Calculated properties

## Ti₃Ir₂Pt [P4/mmm, No. 123], +1.2% biaxial strain in the (001) plane
HSE06 hybrid DFT results
volume: 15.1 Å3/atom